Simulation summary

WZn3N4(010) slab in Pmn21, no. 31 by HSE06, as a correction to r²SCAN+rVV10 → HSE06 depth of the valence band maximum below the vacuum level 6.19 eV, electron affinity χ of the lowest-energy surface calculated with HSE06 2.32 eV
In2CdCu2Se5 in Cm, no. 8 by HSE06 → calculated band gap E_g 0.6 eV
Ti2Si in I4/mcm, (332) surface by PBEsol → surface energy per unit area 2.5 J/m2
Ga2CaO4(100) slab in Fd-3m, no. 227 by r²SCAN → surface energy per unit area 0.7 J/m2
AuCo14 in P42/mnm, no. 136 by r²SCAN → largest local moment 2.06 μB, magnetic polarization J 1.79 T, magnitude of the spin polarization at the Fermi level 69 %, energy gain of the FM state over the most stable alternative spin configuration 118 meV per magnetic atom
CdTi3C2 in P63/mmc, no. 194 by r²SCAN → ρ 5.81 g/cc, formation energy ΔE_cp relative to the most competing phases -8 meV per atom, cohesive energy (E_coh) 5.84 eV per atom, density of states at the Fermi level 0.34 per eV per atom
Sn8Ge7VF48 in Fmmm, no. 69 by r²SCAN0 → V/N 18 Å³/atom
Bi2SeS2 in Pnma, no. 62 by r²SCAN+rVV10 → V/N 27 Å³/atom
ordered Mg0.5Cd0.25Zn0.25S in Pmn21, no. 31 by r²SCAN → ion-clamped dielectric constant (r²SCAN) 4.50
AgCoS2 in I-42d by r²SCAN → V/N 20 Å³/atom
A-type Pr2O3 by r²SCAN → elastic shear modulus 46 GPa, Young's modulus 123 GPa
AuLa3N in Pnma, no. 62 by r²SCAN → V/N 26 Å³/atom